Calculated properties

ferroelectric orthorhombic hafnium dioxide, strontium dopant on a hafnium site paired with a strontium dopant on a hafnium site, charge -1, spin 1/2, about C1 symmetry, nucleus: Hf with 7 O at 2.01 to 2.29 Å, 2.09 Å from the atom with the most spin by DD-PBE0 on HSE06 geometries (remark: the electron may be partly the host's own; the isotropic part lacks core polarization) → isotropic hyperfine coupling constant of ¹⁷⁷Hf -23.3 MHz, dipolar ¹⁷⁷Hf hyperfine coupling constant T (A∥ = a_iso + 2T) -0.87 MHz
ordered Hf0.5Zr0.5O2 in No. 7, oxygen vacancy paired with a tantalum dopant on a hafnium site, polar orthorhombic phase, Hf and Zr in alternate (001) planes, charge 0, spin 1/2, on the O site with 2 Hf and 2 Zr at a mean 2.19 Å, about C1 symmetry, nucleus: Hf with 6 O at 2.02 to 2.23 Å, 3.52 Å from the atom with the most spin by hybrid DFT (HSE06) (remark: hardly checked against measurements for such a metal; the isotropic part lacks core polarization) → isotropic hyperfine coupling constant of ¹⁷⁷Hf -8.12 MHz, dipolar ¹⁷⁷Hf hyperfine coupling constant T (A∥ = a_iso + 2T) 0.51 MHz